Calculated properties

compound & space group & functional & remark & E$_{form}$ [eV atom⁻¹] \\
\hline
Ta2Cr & P4/nmm & PET-OMat-S (machine-learned potential) & - & 0.09 \\
PdNiSi & P4/nmm, tetragonal & PET-OMat-S (machine-learned potential) & - & -0.66 \\
ordered SnTe$_{0.5}$S$_{0.75}$Se$_{0.75}$ & P3m1, trigonal & DFT-LDA & - & -0.32 \\
Na$_{2}$ScGaS$_{4}$ & I$\bar{4}$, tetragonal & r2SCAN+D3(BJ) & - & -1.51 \\
L21 ZrNi$_{2}$In & - & DFT (PBEsol) & - & -0.45 \\
Cs$_{2}$BeO$_{2}$ & I4/mmm, tetragonal & r2SCAN meta-GGA & - & -1.91 \\
NiCuAg$_{3}$ & Cm, monoclinic & DFT-LDA & doubtful: it includes the strain energy of another functional's geometry & 0.18 \\
SrZr$_{2}$Pt$_{2}$ & I4/mmm, tetragonal & r2SCAN meta-GGA & - & -0.91 \\